DFT results

Crystal  Space group  Theory  Volume [Å³/atom]
CsCuPuSe₃  Cmcm  r2SCAN+rVV10  28.8
CsNa₃Tl₂I₆  C2/m  r2SCAN+rVV10  39.2
double perovskite Ba₂HoNbO₆  -  DFT (r2SCAN)  15.0
SrCuGaAl  R3m  DFT (r2SCAN)  22.2
AgTeO₃  P2₁/c  DFT (r2SCAN)  13.8
Pt₄Cu  R3̄m  DFT (r2SCAN)  14.6
CaBiO₃  C2/c  DFT (r2SCAN)  14.6
La2Ir4CuSn3  P-4m2  DFT (r2SCAN)  21.0
SrHf(AsO₄)₂  P3̄  DFT (r2SCAN)  15.0
Na₂PdCr₂O₈  P1̄  DFT (r2SCAN)  13.7
BaAu2GaSn  I-4m2  DFT (r2SCAN)  24.9
NaLi₂PuBi₂  P3̄m1  r2SCAN+rVV10  24.7
Pd₅AuAl₃  P6₃/mcm  DFT (r2SCAN)  14.8
olivine-type CaYbInS₄  -  r2SCAN+rVV10  25.4
CoAuS₂  R3̄m  DFT (r2SCAN)  16.9
AgBiSbS₄  Imma  r2SCAN+rVV10  24.6
La₃AuTe₂  C2/m  r2SCAN+rVV10  32.6
Y₁₂Rh₆Sn  Im3̄  DFT (r2SCAN)  25.5
LaCu₂Ga₂  I4/mmm  DFT (r2SCAN)  18.4
La₂IrSn₂  C2/m  DFT (r2SCAN)  28.4
Bi₃GaTe₆  Cmc2₁  r2SCAN+rVV10  34.1
La₂Pd₃CuGa₄  P4̄m2  DFT (r2SCAN)  19.4
Pt5Sb2  Cmcm  DFT (r2SCAN)  18.1
LaPdCuGa2  P4/nmm  DFT (r2SCAN)  19.1